Simulation summary

Within r2SCAN+rVV10 shifted to the HSE06 gap, Cs2HgBrCl3 (Immm, #71) is found to have a refractive index na at 589 nm of 1.87, a RI at 589 nm (along b) of 1.94 and a refractive index n in the crystallographic c direction at λ = 589 nm of 1.85.
alpha-PbO2-type GeO2 (Pbcn) was studied in r2SCAN shifted to the HSE06 gap, where its refractive index na at 589 nm equals 1.95, its RI at 589 nm (along b) equals 1.96 and its refractive index n in the crystallographic c direction at λ = 589 nm equals 1.98. As measured, GeO2 (α-quartz type, P3121) has a refractive index of 1.695 (in the basal plane) and a refractive index of 1.735 (along c).
Within r2SCAN+rVV10 shifted to the HSE06 gap, Sr2NI (P6_3/mmc, #194) is found to have an ordinary index no at 589 nm (E ⊥ c) of 2.32 and a refractive index n in the crystallographic c direction at λ = 589 nm of 2.39.
C14H26N4 (P-1) was studied in r2SCAN+rVV10 shifted to the HSE06 gap, where its refractive index at 589 nm for light polarized at 46° to a equals 1.60, its n(589 nm) at 34° from the b axis equals 1.66 and its refractive index at 44° from [001] at a wavelength of 589 nm equals 2.19.
BaMn2Bi2 (I4/mmm, #139) was studied in r2SCAN+rVV10 shifted to the HSE06 gap, where its ordinary index no at 589 nm (E ⊥ c) equals 4.25 and its refractive index n in the crystallographic c direction at λ = 589 nm equals 5.20.
CsNa2PuF6 (R3) was studied in r2SCAN shifted to the HSE06 gap, where its ordinary index no at 589 nm (E ⊥ c) equals 1.48 and its refractive index n in the crystallographic c direction at λ = 589 nm equals 1.47.
La3AgO6 (P2/m, #10) was studied in r2SCAN shifted to the HSE06 gap, where its refractive index at 589 nm for light polarized at 46° to a equals 2.06, its refractive index at 32° from [001] at a wavelength of 589 nm equals 2.45 and its RI at 589 nm (along b) equals 2.52.
Sr3CdIrO6 (R-3c, #167) was studied in r2SCAN shifted to the HSE06 gap, where its ordinary index no at 589 nm (E ⊥ c) equals 1.43 and its refractive index n in the crystallographic c direction at λ = 589 nm equals 0.25.
Within r2SCAN shifted to the HSE06 gap, Ca3P14 (P2_1/c, #14) is found to have a refractive index n in the crystallographic c direction at λ = 589 nm of 3.12, a RI at 589 nm (along b) of 3.14 and a refractive index along a* (λ = 589 nm) of 3.26.
KMnF6 (P-1, #2) was studied in r2SCAN+U shifted to the HSE06 gap, where its refractive index at 25° from [001] at a wavelength of 589 nm equals 2.17, its n(589 nm) at 12° from the b axis equals 2.86 and its refractive index at 589 nm for light polarized at 15° to a equals 3.06.
FrBi(CO3)2 (C2/c) was studied in r2SCAN shifted to the HSE06 gap, where its refractive index at 16° from [001] at a wavelength of 589 nm equals 1.74, its RI at 589 nm (along b) equals 1.78 and its refractive index at 589 nm for light polarized at 37° to a equals 1.83.
Within r2SCAN+rVV10 shifted to the HSE06 gap, PbO (Imm2, #44) is found to have a refractive index na at 589 nm of 2.97, a RI at 589 nm (along b) of 3.04 and a refractive index n in the crystallographic c direction at λ = 589 nm of 2.76. In experiments on PbO (tetragonal (litharge)), the refractive index is 2.665 (single crystal, at 670.8 nm, in the basal plane, 298 K) and the refractive index is 2.535 (single crystal, at 670.8 nm, along c, 298 K).